Calculated properties

Compound & Space group & Theory & Average DOS within approximately ±0.4 eV of the Fermi level [states/eV per atom] & Hill-averaged shear modulus G$_{H}$ [GPa] & Polycrystalline Young's modulus (Hill) [GPa] & Highest phonon frequency at q = 0 for the cell used in the calculation [1/cm] & ν$_{H}$ & Longitudinal wave speed c$_{L}$ in a polycrystal [km s⁻¹] \\
\hline
Nb2Ru2CN & Imma & HSE & 0.385 & 191.2 & 476.5 & 721.9 & 0.246 & 7.676 \\